| crystal | symmetry | system | method | remark | result | measured |
|---|---|---|---|---|---|---|
| orthorhombic Ba1 O2 S2 Sr1 Zn2 | Amm2, orthorhombic | -1.5% biaxial strain in the (001) plane | PBEsol | - | d_max from O to its first coordination shell 1.969 Å; out-of-plane strain normal to (001) 1.299 % | - |
| monoclinic Na2H3CO4F | P21/m, monoclinic | +2% biaxial strain in the (010) plane | PBEsol | - | V/N 10.1 A^3/atom | - |
| cubic O6 Pb2 Re1 Ti1 | Fm-3m, cubic | - | PBE | doubtful: it includes the strain energy of another functional's geometry | formation energy from the elements -1.75 eV per atom | - |
| orthorhombic Co4 Hf1 Si4 Ta1 | Cmmm, orthorhombic | on the lattice of Co4HfZrSi4 | RPBE | - | D(E) averaged from about 0.2 eV below to about 0.2 eV above EF 0.586 states/eV per atom | - |
| Heusler Co2MnSi | - | - | PBEsol | - | D(E) averaged from about 0.2 eV below to about 0.2 eV above EF 0.300 states/eV per atom; ⟨vF⟩ 5.189 10⁵ m/s; spin polarization near the Fermi level 97.04 %; G_VRH 120.2 GPa; VRH Young's modulus 309.9 GPa; elastic constant C11 350.1 GPa | - |
| MnFe2 | C2/m | - | PET-OMat-S (machine-learned potential) | doubtful | V/N 11.0 A^3/atom | - |
| SrAuAs | P63/mmc | +1.5% biaxial strain in the (10-10) plane | PBE | - | c lattice constant 8.735 Å; density ρ 7.662 g/cm3; mean nearest-neighbor separation 2.866 Å; distance from strontium to the closest atom in its first coordination shell 3.376 Å; d_max from Sr to its first coordination shell 3.429 Å; out-of-plane strain normal to (10-10) -0.866 % | - |
| orthorhombic As4 S4 Se1 Te1 | Imm2, orthorhombic | +1.5% uniaxial strain along [100] | r2SCAN+D3(BJ) | - | computed smallest direct gap 1.855 eV | - |
| monoclinic ZrTiO4 (zirconium titanate) | P21/m, monoclinic | - | PBEsol | doubtful: the cell's symmetry or starting geometry may have kept it from a lower structure | V/N 11.4 A^3/atom | - |
| CoNi4Si10 | Immm | -1% biaxial strain in the (010) plane | PET-OMat-S (machine-learned potential) | - | V/N 13.0 A^3/atom | - |
| tetragonal Gd1 Na1 O2 | I41/amd, tetragonal | +3% biaxial strain in the (001) plane | PET-OMat-S (machine-learned potential) | - | lowest Γ-point phonon frequency excluding acoustic modes (imaginary reported as negative) 99.92 cm-1 | - |
| trigonal C3 Nb3 Si1 V1 | P3m1, trigonal | - | r2SCAN | - | V/N 12.0 A^3/atom | - |
| hexagonal Au2 Cd1 Ge1 Pt2 | P-6m2, hexagonal | - | PBEsol | doubtful: it includes the strain energy of another functional's geometry | formation energy from the elements -0.09 eV per atom | - |
| monoclinic Cd2 Hg2 Se1 Te3 | Cm, monoclinic | - | PBE | - | formation energy from the elements -0.33 eV per atom | - |
| KTaO3 | Pm-3m | +3% uniaxial strain along [110] | PBEsol | - | density ρ 6.907 g/cm3; mean nearest-neighbor separation 2.158 Å; distance from oxygen to the closest atom in its first coordination shell 1.989 Å; d_max from O to its first coordination shell 2.013 Å; mean transverse normal strain -0.759 % | unstrained KTaO3 (perovskite type, Pm-3m): density 7.013 g/cm³ (X-ray cell volume) |
| rhombohedral Ga2 Se1 Te1 | R3m, rhombohedral | - | PBE+D3(BJ) | - | cell parameter a 3.938 Å; c lattice constant 24.27 Å; density ρ 5.287 g/cm3; mean nearest-neighbor separation 2.513 Å; distance from selenium to the closest atom in its first coordination shell 2.530 Å; d_max from Se to its first coordination shell 2.530 Å | - |
| spinel V3O4 | - | on the lattice of Fe3O4 | PBE | - | net magnetic moment μ 0.29 μ_B/atom | - |
| orthorhombic Al1 Ga1 N1 P1 | Pmm2, orthorhombic | -0.5% biaxial strain in the (010) plane | PBE | - | cell parameter a 3.494 Å; b-axis length 3.581 Å; c lattice constant 4.925 Å; density ρ 3.817 g/cm3; mean nearest-neighbor separation 2.078 Å; distance from nitrogen to the closest atom in its first coordination shell 1.969 Å | - |
| Li6NbAsO8 | P2 | +2% uniaxial strain along [010] | RPBE | doubtful | orientationally averaged effective hole mass (harmonic average) 1.998 mₑ | - |
| monoclinic Ge5 Sn3 | Pm, monoclinic | +1.5% shear strain between [100] and [010] | PBE | - | energy difference ΔE with respect to the unstrained lattice 0.531 meV per atom; shear stress τ 0.436 GPa | - |
| rhombohedral Mg1 Se2 Zn1 | R-3m, rhombohedral | -1% uniaxial strain along [0001] | PBE | - | average electron effective mass 0.21 mₑ | - |
| tetragonal Al2 La1 O6 Y1 | P4/mmm, tetragonal | - | PBE | - | V/N 10.7 A^3/atom | - |
| Sn3GeO8 | C2/m | - | PBEsol | - | V/N 11.5 A^3/atom | - |
| WMo3N4 | Fmm2 | - | rev-vdW-DF2 | doubtful: it includes the strain energy of another functional's geometry | total-energy difference E − E(ordered C2/m) -0.327 meV per atom | - |